PET-MAD-S 1.6 (machine-learned potential) run on RhY2Si2 [P4/mbm, no. 127] finished: atomic volume = 19 Å3/atom
r2SCAN+D3(BJ) run on VHfSe4 [P2_1/m, no. 11] finished: atomic volume = 23 Å3/atom